Calculations on In₃Ga₄PAs₆ (#160) with r²SCAN yield a mean atomic volume of 24.8 Å^3/atom. With BEEF-vdW, we obtain for HfCu₂Zn (#123) a frequency of the lowest Γ-point optical mode (negative values denote imaginary frequencies) of 116.1 cm⁻¹. Calculations on FeCo2Rh (I-4m2) with PBEsol yield a mean atomic volume of 11.5 Å^3/atom. Calculations on MgHg₄S₂Se₃ (#160) ((0001) biaxial strain, ε_∥ = -2.25%, ε_⊥ = 0) with BEEF-vdW yield a calculated band gap E_g of 0.00 eV. Calculations on V₂GaC MAX phase (ε = +1% along [11̄00], all other strain components zero) with r²SCAN+rVV10 yield a calculated band gap E_g of 0.00 eV. Calculations on Mn2Fe5In (I4/mmm) (on the lattice of Mn2Fe5Al) with PBEsol yield a calculated band gap E_g of 0.00 eV. Calculations on Y₃ScO₆ (#148) (ε_[0001] = +1.5%, uniaxial) with HSE06 yield a mean atomic volume of 14.1 Å^3/atom. With PBEsol, we obtain for Pd₂AuIn (#123) a frequency of the lowest Γ-point optical mode (negative values denote imaginary frequencies) of 101.2 cm⁻¹. With PBEsol, we obtain for ordered ScAs₀.₇₅P₀.₂₅ (#221) a crystallographic density D_x of 4.665 g/cm3, a mean distance to the closest neighbouring atom of 2.686 Å, a lattice constant a of 5.372 Å and a mean distance between the scandium site and the 6 closest atoms of 2.686 Å. With MS-B86bl, we obtain for ordered GaI₀.₅Br₀.₅ (#12) an electron effective mass m* of 0.15 m0. With HISS, we obtain for cubic Laves phase ZrFe₂ a density of states within about 0.2 eV of the Fermi energy of 0.379 states/eV per atom, a near-E_F spin polarization of 50.12 % and a max. atomic spin moment m_s of 2.936 μB. Measurements on ZrFe2 (Fd-3m) find an ordered moment of 1.56 μB (MgCu2 type, for Fe). Calculations on WNb₃C₂N₂ (#156) with vdW-DF3-opt2 yield a mean atomic volume of 10.9 Å^3/atom. With HSE06, we obtain for Zn2SnTe4 (I-42m) a calculated band gap E_g of 1.15 eV. Calculations on Sc₃NiZn₂ (#164) (at a pressure of 3 GPa) with PBEsol yield a mean atomic volume of 16.5 Å^3/atom. With r²SCAN, we obtain for Pd2B (Pnnm) (-2.4% uniaxial strain along [010], other dimensions held) a density of states within about 0.2 eV of the Fermi energy of 0.257 states/eV per atom, a strain energy per atom of 5.904 meV atom⁻¹ and a uniaxial stress (tension positive) of -6.204 GPa. Calculations on C₁₂H₁₂S₄ (#14) with HSE06+D3(BJ) (remark: doubtful: the cell isn't fully relaxed) yield a calculated minimum direct band gap of 2.448 eV and a hole effective mass (harmonic mean over directions) of 0.887 m0.